Calculated properties

With RPBE//r2SCAN+rVV10, we obtain for the reaction Al* + TMEDA(g) → Al(TMEDA)* (TMEDA = tetramethylethylenediamine) at a top Al atom (originally bonded to 5 F) on (11-20) facet of α-AlF3 (1.39 nm² cell) (remark: not checked against measurements) a reaction energy of the ligand's uptake of -0.84 eV.